Task: estimate the DD-PBE0 on HSE06 geometries result for gallium-site chromium in InGaZnO4 in #10 (Ga and Zn ordered in rows, charge 0, spin 3/2, about Cs symmetry, nucleus: In with 6 O at 2.16 to 2.25 Å, 3.67 Å from the atom with the most spin) (remark: the isotropic part lacks core polarization).
Answer: isotropic hyperfine coupling constant a_iso for ¹¹⁵In 11.1 MHz and anisotropic ¹¹⁵In hyperfine interaction constant b (A∥ = a + 2b) 0.78 MHz

Q: What does DFT-HSE06 give for the zinc–hydrogen complex (Zn_In–H_i) in bixbyite In2O3 in #206 (charge +1, spin 1/2, on the In site with 6 O at a mean 2.19 Å, about C1 symmetry, nucleus: In with 6 O at 2.12 to 2.27 Å, 2.27 Å from the atom with the most spin) (remark: the isotropic part lacks core polarization)?
A: The isotropic hyperfine coupling constant a_iso for ¹¹⁵In is -51.1 MHz and the anisotropic ¹¹⁵In hyperfine interaction constant b (A∥ = a + 2b) is -2.15 MHz.